Calculated properties

Ruddlesden–Popper Sr₃Ti₂O₇ by B1WC → theoretical largest gap near EF 3.274 eV, theoretical HOMO-LUMO gap 3.274 eV; vs lab value: band gap 3.2 eV (layered perovskite)
LaTaN₂O (Pbcm), point defect Oᵢ[0], 40 atoms/cell by HSE06 → theoretical largest gap near EF 2.399 eV, theoretical HOMO-LUMO gap 2.399 eV; vs lab value: undoped LaTaN2O (phase not stated): optical gap 2.0 eV (powder, diffuse reflectance onset)
RbCl3 (P-1) by HSE06 → theoretical largest gap near EF 3.971 eV, theoretical HOMO-LUMO gap 3.971 eV
Ge₃Si₃N₈ (P3) by PBEsol → theoretical largest gap near EF 3.345 eV, theoretical HOMO-LUMO gap 3.345 eV